First-principles data

[rev-vdW-DF2] SiCl2F adsorbed on Si/Ti-terminated C54-TiSi2(131) (axes a < b < c) (remark: some starts fell apart, so it may be short-lived): minimum adsorbate–surface Si–Ti distance = 2.55 Å, nearest-neighbour distance from adsorbate Si to surface Si = 2.82 Å, minimum adsorbate–surface Cl–Ti distance = 2.42 Å, fluorine–silicon bond length in the adsorbate = 1.61 Å, maximum Si-Cl bond length within the adsorbate = 2.36 Å
[rev-vdW-DF2] Si-terminated TiSi(210) (lattice constants b < c < a) with adsorbed SiI₂N(CH₃)₂ (remark: some starts fell apart, so it may be short-lived): minimum adsorbate–surface Si–Ti distance = 2.49 Å, minimum adsorbate–surface I–Ti distance = 2.81 Å, carbon–nitrogen bond length in the adsorbate = 1.46 Å, nitrogen–silicon bond length in the adsorbate = 1.73 Å, maximum Si-I bond length within the adsorbate = 2.92 Å